Simulation summary

Hf0.5Zr0.5O2:Mn (9.38 cat%) in the monoclinic P21/c phase with compensating V_O on 4.69% of sites, stress-free, one quasi-random Zr15Hf14Mn3O61 cell; r2SCAN+rVV10; average AIM (Bader) charge of Mn: 1.52 e; average AIM (Bader) charge of Hf: 2.71 e; average AIM (Bader) charge of Zr: 2.68 e; average AIM (Bader) charge of O: -1.35 e